First-principles data

formula  symmetry  case  method  remark  result  observed
ordered Ba0.8Ca0.2Se  R-3m, rhombohedral  +2.25% [0001]/[1-100] shear strain  PBEsol  without LO-TO splitting  highest Γ-point phonon frequency 214 cm⁻¹  -
Mg2Cd3ZnTe6  C222  -  r2SCAN  -  average volume per atom 33.6 Å³ per atom  -
AlAs5GaIn2Sb  Cm, monoclinic  [001] axis strained uniaxially by +3%  r2SCAN  -  calculated min. direct gap 0.889 eV  -
AtH4N  P-43m, cubic  -  r2SCAN  -  mean clamped-ion dielectric constant 3.669; directionally averaged long-wavelength refractive index 1.915; birefringence (ne − no) 0.000  -
Ir-Ag-Cu compound IrAgCu6  P4/mmm, tetragonal  -  r2SCAN  -  heat of formation 0.10 eV atom⁻¹  -
CuO  P3m1  -  mTASK  -  N(E) within ~0.2 eV of EF 1.101 states/eV per atom  -
niobium tungsten sulfide (NbW2S4)  C2/m, monoclinic  -  r²SCAN+D3(BJ)  -  N(E) within ~0.2 eV of EF 0.409 states/eV per atom  -
lanthanum copper tin selenide (La3CuSnSe7)  P6_3, hexagonal  -  PET-OMAD-S (machine-learned potential)  -  average volume per atom 25.9 Å³ per atom  -
BaSr3S4  P4/mmm  -  PBEsol  -  C13 18.11 GPa; C33 117.0 GPa; C44 23.28 GPa; VRH Poisson's ratio 0.244; polycrystalline longitudinal elastic wave velocity vl 4.888 km/s; polycrystalline shear wave velocity 2.846 km/s  -
wurtzite CdS  P63mc  +2.25% shear strain between [0001] and [1-100]  WC  -  calculated min. direct gap 1.038 eV  unstrained CdS (P63mc): band gap = 2.4 eV (295 K)
calcium indium vanadium fluoride (CaInVF6)  P312, trigonal  -  r²SCANh  -  magnetic moment per atom 0.22 μ_B/atom  -
BaBeSiO4  Cm  -  HSE06+BSE  -  lowest direct exciton binding energy 0.707 eV; refractive index at 589 nm including excitonic effects 1.783  -